Relaxed structures from a DFT study of the aqueous cleavage of the Zn-O bond of Zn(OH)(H2O)2-OIn(OH)2(H2O) (a cluster model of an oxide of In, Ga, Zn or Sn, such as IGZO or ITO) by HF with H3O⁺; 3 further explicit waters, its parts already together

They can include metastable forms and fragments. Learned potentials proposed many of the starting structures.

An intermediate (1 F, 19 H, 1 In, 11 O and 1 Zn atoms, charge +1, singlet), relaxed in B3LYP-D4 in a continuum of water:
33
pbc="F F F"
O -0.858 0.366 1.994
In 0.323 1.747 0.854
O 0.673 3.245 2.245
O 2.354 0.772 1.152
O 0.266 0.511 -0.87
Zn 0.506 -1.517 -0.789
O -1.607 -1.711 -1.271
O -1.693 2.659 0.087
O 0.003 -1.945 1.252
F 2.439 -1.325 -0.235
O 1.324 3.274 -0.609
O -2.846 0.164 0.282
O 0.63 -3.683 -1.056
O 1.026 -1.563 -2.923
H -0.958 0.62 2.923
H 0.164 3.05 3.046
H 2.536 0.548 2.078
H 2.436 -0.094 0.621
H -2.136 -1.076 -0.72
H -1.633 3.05 -0.799
H -2.307 1.888 0.005
H -0.327 -1.076 1.658
H 0.818 -2.162 1.73
H 1.101 -0.662 -3.277
H 1.867 2.847 -1.292
H -2.212 0.168 1.061
H 1.914 3.906 -0.165
H -1.957 -2.591 -1.065
H -3.728 -0.011 0.642
H 1.455 -3.979 -1.474
H 0.588 -4.163 -0.213
H -0.513 0.734 -1.4
H 0.351 -1.992 -3.473

An intermediate (1 F, 19 H, 1 In, 11 O and 1 Zn atoms, charge +1, singlet), relaxed in B3LYP-D4 in a continuum of water:
33
pbc="F F F"
O -0.459 2.092 1.601
In -0.792 -0.013 0.953
O 0.108 -0.753 2.678
O -1.224 -2.188 0.434
O 1.253 -0.102 -0.17
Zn 1.847 1.747 -1.003
O -1.591 0.554 -0.912
O 1.544 3.019 0.409
O 0.207 1.873 -2.211
F 3.43 1.471 -1.984
O 1.163 -1.731 -2.198
O 2.608 -1.019 1.863
O -1.554 -1.754 -2.194
O -2.879 0.139 1.885
H -1.208 2.667 1.38
H 0.023 -0.101 3.39
H -0.496 -2.792 0.652
H -1.38 -2.274 -0.543
H 0.324 1.467 -3.084
H 2.307 3.114 0.997
H 0.388 2.519 1.139
H 1.724 -0.934 2.334
H -0.555 1.37 -1.755
H -1.713 -0.824 -1.862
H 1.517 -2.615 -2.013
H 1.233 -0.784 -0.924
H 0.193 -1.858 -2.334
H 1.911 -0.444 0.518
H 3.194 -0.372 2.284
H -2.421 1.041 -0.803
H -2.269 -1.977 -2.808
H -2.894 -0.108 2.825
H -3.541 -0.431 1.457

An intermediate (1 F, 19 H, 1 In, 11 O and 1 Zn atoms, charge +1, singlet), relaxed in B3LYP-D4 in a continuum of water:
33
pbc="F F F"
O -0.894 0.974 2.295
In -1.379 -0.84 1.423
O -0.911 -2.614 2.337
O 1.479 2.894 -2.161
O 0.647 -0.767 0.332
Zn 1.121 1.135 -0.953
O -2.112 -0.844 -0.537
O 0.714 2.285 0.757
O -0.908 1.266 -1.504
F 3.043 0.974 -0.486
O -0.227 -2.218 -1.825
O 2.953 -0.588 1.558
O 1.338 -0.176 -2.629
O -3.558 -0.828 2.235
H 0.074 1.809 1.389
H -1.651 -2.894 2.898
H 1.162 2.813 -3.075
H 2.422 3.113 -2.239
H -1.453 0.483 -1.176
H 1.52 2.452 1.268
H 3.161 0.022 0.794
H -1.691 1.456 2.564
H -1.326 2.052 -1.121
H 0.788 -0.99 -2.495
H -0.409 -3.119 -2.128
H 0.638 -1.511 -0.311
H -1.076 -1.846 -1.46
H 1.477 -0.857 0.893
H 3.561 -1.337 1.473
H -3.076 -0.926 -0.584
H 2.253 -0.489 -2.702
H -4.074 -0.051 1.958
H -3.606 -0.835 3.206

The products' complex (1 F, 19 H, 1 In, 11 O and 1 Zn atoms, charge +1, singlet), relaxed in B3LYP-D4 in a continuum of water:
33
pbc="F F F"
O 0.631 -0.456 1.494
In 1.187 -1.567 -0.246
O 3.128 -2.112 0.265
O 0.484 -3.59 0.726
O -0.736 -1.481 -1.08
Zn -0.931 2.237 -0.277
O 1.732 -2.801 -2.199
O -2.068 0.651 -0.855
O -2.192 2.378 1.441
F 0.221 2.072 -1.884
O -1.482 4.18 -0.749
O 0.685 2.042 0.982
O 1.91 0.245 -1.42
O -1.871 -0.102 2.354
H -1.876 -0.245 3.312
H 3.45 -1.515 0.957
H -0.274 -3.992 0.27
H 1.173 -4.275 0.738
H 2.518 -3.358 -2.07
H -1.52 -0.227 -0.959
H -2.787 0.444 -0.239
H -2.118 1.489 1.896
H -1.877 3.032 2.085
H -2.381 4.446 -0.492
H -1.386 4.431 -1.683
H 1.201 -0.7 2.239
H 1.228 0.962 -1.638
H 0.734 1.045 1.233
H 1.512 2.23 0.511
H 2.323 -0.008 -2.26
H 1.036 -3.406 -2.502
H -0.725 -1.752 -2.009
H -0.933 -0.296 2.06

The reactants' complex (1 F, 19 H, 1 In, 11 O and 1 Zn atoms, charge +1, singlet), relaxed in B3LYP-D4 in a continuum of water:
33
pbc="F F F"
O 3.184 -2.362 -0.429
In 1.501 -1.143 -0.431
O 0.186 -2.928 -1.218
O 2.057 -0.886 -2.704
O -0.162 0.057 -0.958
Zn -1.447 0.891 0.4
O 0.739 -1.378 1.547
O -3.006 1.697 1.67
O -0.063 1.096 2.03
F 1.502 2.746 0.733
O 2.73 0.74 -0.155
O -1.842 -1.065 1.219
O -0.881 2.884 -0.193
O -3.04 0.827 -1.057
H 3.298 -2.741 0.455
H 0.576 -3.793 -1.006
H 2.719 -1.534 -2.997
H 1.301 -1.004 -3.303
H 0.384 0.206 2.04
H -3.276 2.594 1.413
H -2.715 1.779 2.593
H -0.695 -2.938 -0.807
H 0.618 1.733 1.692
H 0.086 2.945 0.071
H 2.247 1.561 0.207
H 0.089 0.712 -1.626
H 3.51 0.606 0.405
H -0.909 -1.394 1.398
H -2.212 -1.665 0.553
H 1.221 -2.033 2.071
H -0.907 3.009 -1.154
H -2.878 0.178 -1.761
H -3.915 0.604 -0.698
